Within DD-PBE0 on HSE06 geometries, H at an interstitial site next to an O substitutional on N in c-BN (charge +1, spin 1/2, about C3v symmetry, nucleus: H with 1 O at 1.14 Å and 1 B at 1.22 Å, part of the defect and with the most spin) (remark: this charge is never the stable one) is found to have an isotropic ¹H HFCC a$_{iso}$ of 429 MHz, a ¹H dipolar hyperfine coupling T (A∥ = a$_{iso}$ + 2T) of 52.6 MHz and a Voronoi spin population of the atom of 0.285 electrons.
Within PBEsol on HSE06 geometries, H at an interstitial site next to a Ga substitutional on Hf in HfZrO$_{4}$ (Pc, no. 7) (polar orthorhombic phase, Hf and Zr in alternate (001) planes, charge -1, spin 1/2, about C1 symmetry, nucleus: H with 1 O at 1.02 Å, 1 Ga at 1.90 Å and 1 Hf at 2.56 Å, part of the defect, 1.9 Å from the atom with the most spin) (remark: this charge is never the stable one) is found to have an isotropic ¹H HFCC a$_{iso}$ of 55.0 MHz, a ¹H dipolar hyperfine coupling T (A∥ = a$_{iso}$ + 2T) of 25.3 MHz and a Voronoi spin population of the atom of 0.205 electrons.